First-principles data

Q: What does DFT-r2SCAN give for 237Np Mössbauer spectroscopy of NpIn<sub>7</sub> [Fm-3m]?
A: The δ(Np) relative to NpAl<sub>2</sub> is 15 mm/s.

Q: What does r2SCAN+rVV10 give for C<sub>2</sub>H<sub>2</sub>K<sub>2</sub>N<sub>8</sub>O<sub>5</sub> [Pnna]?
A: The ΔH<sub>f</sub> is -0.35 eV atom⁻¹.

Task: estimate the DFT-r2SCAN result for Mo2CrRh9 [P4/mmm].
Answer: volume per atom 13.9 A^3/atom

Task: estimate the r2SCAN+U result for Ba<sub>3</sub>CuSb<sub>2</sub>O<sub>9</sub> [C2/m].
Answer: mean Ba Bader volume 21.2 Å^3, mean Cu Bader volume 8.9 Å^3, mean Sb Bader volume 8.9 Å^3 and mean O Bader volume 12.7 Å^3

Task: estimate the DFT-r2SCAN result for Ca<sub>3</sub>Y<sub>2</sub>Sb<sub>3</sub>O<sub>14</sub> [C2/m].
Answer: volume per atom 13.1 A^3/atom

Q: What does DFT-r2SCAN give for HfAuZn<sub>2</sub> [Cmcm] (remark: metallic, and in good metals electrons carry most of the heat)?
A: The K/μ is 2.56, the longitudinal sound velocity is 4.07 km/s, the v<sub>t</sub> is 2.06 km/s, the mean acoustic wave velocity is 2.31 km/s, the T<sub>D</sub> is 270 K and the minimal lattice thermal conductivity (k<sub>min</sub>) is 0.70 W m-1 K-1.

Task: estimate the DFT-r2SCAN result for K3Sb4O10(BO3) [P-1].
Answer: mean K Bader volume 20.4 Å^3, mean Sb Bader volume 9.0 Å^3, mean B Bader volume 1.5 Å^3 and mean O Bader volume 15.2 Å^3

Q: What does r2SCAN+SOC give for zinc hexafluoroantimonate (ZnSb<sub>2</sub>F<sub>12</sub>) [P-1]?
A: The spin splitting of the valence band is 0.00 meV, the k-linear spin-splitting coefficient of the valence band is 0.00 eV Å, the SOC-induced conduction-band spin splitting is 0.00 meV and the conduction-band spin-splitting constant α is 0.00 eV Å.

Q: What does r2SCAN+rVV10 give for Zr2TaTe6 [C2/m]?
A: The volume per atom is 29.6 A^3/atom.

Task: estimate the DFT-r2SCAN result for PdAu<sub>5</sub>Ga<sub>4</sub> [C2/m].
Answer: product of resistivity and electron mean free path along the least favourable axis 16.0 ×10⁻¹⁶ Ω m²

Task: estimate the DFT-r2SCAN result for Zn4P6N12S [I-43m].
Answer: convex hull distance ΔE<sub>hull</sub> 0.0 meV/atom, cohesive energy (E<sub>coh</sub>) 4.45 eV atom⁻¹ and density ρ 3.93 g/cm³
As measured, it has a density of 3.86 g/cm³ (cubic, X-ray density from lattice parameter).

Task: estimate the DFT-r2SCAN result for La<sub>5</sub>Sn<sub>3</sub>S [P6<sub>3</sub>/mcm].
Answer: La 5d electron count per atom (filled states) 2.0, barycentre of the filled part of the La 5d band referenced to the Fermi energy -2.05 eV, La 4f electron count per atom (filled states) 0.1, barycentre of the filled part of the La 4f band referenced to the Fermi energy -1.52 eV, Sn 5s electron count per atom (filled states) 1.4 and barycentre of the filled part of the Sn 5s band referenced to the Fermi energy -6.89 eV